Simulation summary

HSE gives a defect pair of Hf-site Si and Hf-site Ta in orthorhombic HfO2 (space group Pca21) (charge -2, spin 1/2, about C1 symmetry, nucleus: Hf with 7 O at 2.03 to 2.25 Å, 3.48 Å from the atom with the most spin) (remark: the electron may be partly the host's own) an integrated spin magnetization in the atom's Voronoi volume of 0.002 electrons and a d-projected spin magnetization within the atom's PAW sphere of 0.002 electrons.
PBEsol on HSE06 geometries predicts that a defect pair of a C-on-Si antisite defect and Si-site vanadium in 4H-SiC (space group P63mc) (4H polytype, charge -1, spin 1, on the quasi-cubic site of Si and the quasi-cubic site of Si, about C1 symmetry, nucleus: Si with 4 C at 1.83 to 1.90 Å, 3.11 Å from the atom with the most spin) has an integrated spin magnetization in the atom's Voronoi volume of 0.015 electrons.